Simulation summary

Calculations on a zinc–zinc defect pair (ZnGa–ZnGa) in GaN (charge -1, spin 1/2, about Cs symmetry, nucleus: Ga with 4 N at 1.93 to 1.95 Å, 1.93 Å from the atom with the most spin) with PBEsol on HSE06 geometries yield a nuclear quadrupole coupling constant (NQCC) of gallium-69 of -6.21 MHz and a ∫(ρ↑ − ρ↓) dV over the atom's Voronoi cell of 0.000 electrons.